DFT results

Q: What does rev-vdW-DF2 give for Rh_Mo in MoSi2(112) (tetragonal, Si-terminated, site depth 5.0 Å)?
A: The height of Rh above the clean surface's top atoms is -5.03 Å, the displacement of Rh from the lattice site is 0.01 Å, the distance from Rh to the nearest Si is 2.61 Å, the distance from Rh to the nearest Mo is 3.15 Å, the Bader charge of Rh is -0.73 e and the largest displacement of a host atom is 0.17 Å.